Calculated properties

We ran r2SCAN+rVV10 on AlNaSi in P4/nmm, tetragonal and found that its crystallographic density Dx is 2.12 g/cc, its energy relative to the most stable decomposition products is -100 meV atom⁻¹, its atomisation energy per atom is 3.37 eV/atom and its total density of states (TDOS) at EF is 0.12 per eV per atom. We ran r²SCAN on PtK3C2 in P-31m, trigonal and found that its crystallographic density Dx is 3.08 g/cc, its energy relative to the most stable decomposition products is 36 meV atom⁻¹, its atomisation energy per atom is 4.02 eV/atom and its total density of states (TDOS) at EF is 0.11 per eV per atom. When InTlCu in F-43m, cubic is calculated with PBEsol, the crystallographic density Dx is 9.81 g/cc and the total density of states (TDOS) at EF is 0.35 per eV per atom. When BiLiO2 in Pnma, orthorhombic is calculated with r2SCAN+D4, the crystallographic density Dx is 7.35 g/cc and the energy relative to the most stable decomposition products is 42 meV atom⁻¹. When ThScS3 in Cmcm, orthorhombic is calculated with r2SCAN+rVV10, the crystallographic density Dx is 5.83 g/cc, the energy relative to the most stable decomposition products is 20 meV atom⁻¹, the atomisation energy per atom is 6.23 eV/atom and the total density of states (TDOS) at EF is 0.28 per eV per atom. We ran r2SCAN+rVV10 on Ga2CsI7 in C2, monoclinic and found that its crystallographic density Dx is 4.57 g/cc, its energy relative to the most stable decomposition products is 1 meV atom⁻¹ and its atomisation energy per atom is 2.54 eV/atom. We ran PBEsol on In6CdCa in Fm-3m, cubic and found that its crystallographic density Dx is 7.06 g/cc and its total density of states (TDOS) at EF is 0.47 per eV per atom. We ran r2SCAN+rVV10 on SbCO2I3 in P4/mmm, tetragonal and found that its crystallographic density Dx is 4.22 g/cc, its energy relative to the most stable decomposition products is 138 meV atom⁻¹, its atomisation energy per atom is 3.60 eV/atom and its total density of states (TDOS) at EF is 0.00 per eV per atom.